When orthorhombic Yb-Ag compound YbAg in Pnma is calculated with r2SCAN, the CIELAB lightness L* is 84, the a* coordinate in CIELAB color space is 4, the b* (CIELAB color) is 1 and the C* is 4.
We ran r2SCAN on monoclinic W2Ti4C3S3 in C2/c and found that its average Bader volume per Ti atom is 8.6 Å^3, its average Bader volume per W atom is 12.7 Å^3, its average Bader volume per C atom is 11.8 Å^3 and its average Bader volume per S atom is 18.6 Å^3.
When ZrGaAl in Pnma is calculated with r2SCAN, the nearest-neighbour bond length d(Ga–Al) is 2.52 Å and the nearest-neighbour bond length d(Zr–Ga) is 2.84 Å.
When Ta2NbGe6 in C222 is calculated with r2SCAN, the ΔEf is -0.24 eV per atom.